formula & case & functional & shortest bond from adsorbate N to surface Y [Å] & shortest bond from adsorbate Ta to surface F [Å] & largest change in Ta-N bond length on adsorption [Å] & largest change in C-N bond length on adsorption [Å] & largest change in C-H bond length on adsorption [Å] \\
\hline
Ta(NMe2)5 adsorbed on fluorinated bixbyite Y2O3(111), with 3.1 bridging F per nm² & adsorbed without dissociation, 0.52/nm² & r2SCAN+rVV10 & 2.63 & 2.27 & 0.226 & 0.023 & 0.010 \\